According to DFT-r2SCAN, LaPd5Ge2 [Immm] has a ρλ product along the least favorable axis of 25.2 ×10⁻¹⁶ Ω m².

According to DFT-r2SCAN, In2Ta3S6 [R32] has a ρλ product along the least favorable axis of 646 ×10⁻¹⁶ Ω m².

At the DFT-r2SCAN level, Nb5Pt2Ta4 [C2/m] shows a ρλ product along the least favorable axis of 18.9 ×10⁻¹⁶ Ω m².

According to DFT-r2SCAN, RhSi2SrZn [I-4m2] has a ρλ product along the least favorable axis of 13.2 ×10⁻¹⁶ Ω m².